Computed values

1. C5H10N2Te2 (space group C2/c, monoclinic), external pressure of 4 GPa: r2SCAN+D4 (remark: doubtful: the cell isn't fully relaxed) directionally averaged hole effective mass (harmonic mean) 0.765 m_e
2. SO2 (space group Aea2, orthorhombic), external pressure of 2 GPa: GLLB-SC directionally averaged hole effective mass (harmonic mean) 1.882 m_e
3. TiW2S8 (space group P-3m1, trigonal): rev-vdW-DF2 (remark: doubtful: the gap is so narrow that the bands may be inverted) directionally averaged hole effective mass (harmonic mean) 0.706 m_e
4. LaSn2TaO6 (space group Fm-3m, cubic): SCAN directionally averaged hole effective mass (harmonic mean) 0.472 m_e, optical transition energy (median) 4.681 eV
5. Li2GeSe3 (space group Imm2): EV93 directionally averaged hole effective mass (harmonic mean) 1.021 m_e
6. C6H6INO (space group P21): rVV10 directionally averaged hole effective mass (harmonic mean) 1.569 m_e
7. C3H5As3O8 (space group Cmc21, orthorhombic): mTASK directionally averaged hole effective mass (harmonic mean) 2.346 m_e
8. CH4 (space group I-43m, cubic), external pressure of 1.5 GPa: LDA (remark: doubtful: the pseudopotential, basis or grid may have caused an error) directionally averaged hole effective mass (harmonic mean) 1.227 m_e
9. SnTiF6 (space group Fm-3m, cubic): MGGAC directionally averaged hole effective mass (harmonic mean) 0.695 m_e, optical transition energy (median) 6.469 eV
10. Cs2PbF2Br4 (space group I4/mmm, tetragonal): HSE (remark: doubtful) directionally averaged hole effective mass (harmonic mean) 1.157 m_e
11. C26H10F2N4S2 (space group P-1, triclinic): rVV10 (remark: doubtful) directionally averaged hole effective mass (harmonic mean) 1.931 m_e
12. SiCl3 (space group R-3, rhombohedral): rev-vdW-DF2 (remark: doubtful) directionally averaged hole effective mass (harmonic mean) 2.466 m_e